DFT results

Task: estimate the r²SCAN+rVV10 result for a shorted PbZr$_{0.5}$Ti$_{0.5}$O$_3$-based FeCAP (P4mm phase, (001) orientation) with Cr(001) electrodes (16 cation planes thick, ending in (Zr,Ti)O2 below and PbO above, ordered alloy, bcc Cr strained to fit the film, abrupt single-domain model, polarized toward the top interface, at the interface that the polarization points toward) (remark: not checked against measurements).
Answer: areal density of contacts from the film's O to the electrode's Cr 6.3 per nm², shortest length of contacts from the film's O to the electrode's Cr 1.97 Å, mean length of contacts from the film's O to the electrode's Cr 2.06 Å, areal density of contacts from the film's Pb to the electrode's Cr 18.9 per nm², shortest length of contacts from the film's Pb to the electrode's Cr 2.57 Å and mean length of contacts from the film's Pb to the electrode's Cr 3.01 Å

Q: What does r²SCAN+rVV10 give for the Cr/o-Hf$_{0.5}$Zr$_{0.5}$O$_2$/Cr stack in short circuit ((001)-oriented Pca2_1 film, (110)-oriented metal) (8 cation planes thick, ordered alloy, bcc Cr strained to fit the film, abrupt single-domain model, polarization counted from cubic fluorite, at the interface that the polarization points away from) (remark: not checked against measurements; the electrode is strained by up to 5.4%)?
A: The areal density of contacts from the film's O to the electrode's Cr is 20.2 per nm², the shortest length of contacts from the film's O to the electrode's Cr is 1.90 Å, the mean length of contacts from the film's O to the electrode's Cr is 1.99 Å, the areal density of contacts from the film's Hf to the electrode's Cr is 15.1 per nm², the shortest length of contacts from the film's Hf to the electrode's Cr is 2.84 Å and the mean length of contacts from the film's Hf to the electrode's Cr is 3.32 Å.